Calculated properties

Q: What does r2SCAN+rVV10 give for a top Sc atom (originally bonded to 5 F) carrying 2 Me2amd (the surface has 2 F fewer; Me2amd = N,N'-dimethylacetamidinate) on ScF3(100) at its fivefold site (1.62 nm² cell) (remark: a state may be metastable; crowded by its periodic images)?
A: The atoms-in-molecules (AIM) Bader charge of Sc is 2.25 e, the total Bader charge of the ligands is -1.20 e, the outward relaxation of the Sc atom is 0.42 Å, the d_min(Sc–surface) is 2.05 Å and the remaining surface coordination of the Sc atom, ligands excluded is 5.